Simulation summary

SbI3, sheet | DFT (PBE) | ionization potential 6.35 eV